First-principles data

MnRh3Ga2 [P-3m1, #164], neutral Ga vacancy defect (Vac_Ga), 36-atom supercell / HSE06 / density of states N(E) averaged over approximately EF ± 0.4 eV 0.270 states/eV per atom / electron spin polarization in an energy window around EF 6.86 % / net magnetic moment of the simulation cell (spin only) 29.29 Bohr magnetons / largest on-site spin moment 4.217 Bohr magnetons
layered perovskite K2SrTa2O7, F substitutional on O (F_O) (site 1 of 3), 1 of 14 replaced / DD-RSH-CAM (remark: doubtful) / net magnetic moment of the simulation cell (spin only) 0.000 Bohr magnetons / largest on-site spin moment 0.000 Bohr magnetons
BaAg2Zn2 [I4/mmm, #139] / PBEsol / theoretical bandgap energy 0.00 eV
Au3Mg4 [Fmmm, #69] / r2SCAN / cell volume per atom 18.5 A^3/atom
Mn2IrCo2NiGa2 [P-4m2], Fe substituting for Ni, 1 in 4 / r2SCAN (remark: doubtful) / ΔE_sub 1.15 eV
Ca8As5Se [I-4, #82], neutral C interstitial defect (C_i), 28-atom supercell / MVS / density of states N(E) averaged over approximately EF ± 0.4 eV 0.160 states/eV per atom
La3Pt4Ga4 [Immm] / HSE06 / theoretical bandgap energy 0.00 eV
4H-germanium, Mo at a substitutional site (Mo_Ge) (site 2 of 2), 1 of 32 replaced / TM (remark: doubtful: it includes the strain energy of another functional's geometry) / ΔE_sub 3.09 eV
TlGeF2Br [P-1, #2], neutral Tl vacancy defect (Vac_Tl), 30-atom supercell / BEEF-vdW / net magnetic moment of the simulation cell (spin only) 0.999 Bohr magnetons / largest on-site spin moment 0.244 Bohr magnetons
Pt2Ni3B2 [C2/m, #12] / PET-OMat-S (machine-learned potential) / polycrystalline shear modulus in the Voigt-Reuss-Hill approximation 58.27 GPa / Hill-averaged Young's modulus 160.8 GPa / Hill-averaged Poisson ratio 0.380 / vL (polycrystal) 4.798 km/s / vt (polycrystal) 2.114 km/s / elastic-constant Debye temperature TD 322.5 K
Hg7BiO8 [Cm, #8], near pair / r²SCAN+D3(BJ) / lattice constant a 13.58 Å / cell length b 10.74 Å / unit-cell edge length c 9.478 Å / closest separation of the Bi atom pair 3.677 Å
InGa3AsSb3 [Pm, #6], P substitutional on Sb (P_Sb) (site 2 of 3), 1 of 12 replaced / LC-ωPBE (remark: doubtful) / theoretical largest energy gap near the Fermi level 4.148 eV / theoretical E_gap (HOMO-LUMO) 4.148 eV
Fe2Ga2S5, Al substitutional on Fe (Al_Fe) in a sheet, 1 of 8 replaced / HSE06 (remark: not the ground state) / electron spin polarization in an energy window around EF -74.01 % / net magnetic moment of the simulation cell (spin only) 27 Bohr magnetons / largest on-site spin moment 3.626 Bohr magnetons
Ti2Ta2Zn(100) surface [Fmmm, #69], thickness t = 6.9 Å / MACE-MPA-0 (machine-learned potential) / surface energy γ 1.92 J/m2
TaNbMo2(010) surface [Cmm2, #35], thickness t = 11.4 Å / HSE12s+SOC / work function Φ 4.70 eV
TiPd7Cu4(10-10) surface [P-3m1, #164], thickness t = 3.7 Å / r²SCAN+SOC (remark: doubtful: it includes the strain energy of another functional's geometry) / surface energy γ 1.80 J/m2